4H-silicon carbide (P63mc), copper at the silicon position, 4H polytype, charge 0, spin 3/2, on the hexagonal site of Si, about C3v symmetry, nucleus: C with 4 Si at 1.88 to 1.90 Å, 4.77 Å from the atom with the most spin, mean of 3 alike by HSE06 hybrid DFT → A_iso(¹³C) 3.38 MHz, ¹³C anisotropic hyperfine parameter b (A∥ = a + 2b) 1.09 MHz, ∫(ρ↑ − ρ↓) dV over the atom's Voronoi cell 0.028 electrons, PAW-sphere s spin population of the atom 0.002 electrons, local p-channel spin population (PAW-sphere projection) 0.016 electrons
C (Fd-3m), Cl on C's site, charge +2, spin 1/2, about C3v symmetry, nucleus: C with 4 C at 1.52 to 1.54 Å, 3.67 Å from the atom with the most spin, mean of 3 alike by DD-PBE0 on HSE06 geometries → A_iso(¹³C) 10.7 MHz, ¹³C anisotropic hyperfine parameter b (A∥ = a + 2b) 1.33 MHz, ∫(ρ↑ − ρ↓) dV over the atom's Voronoi cell 0.010 electrons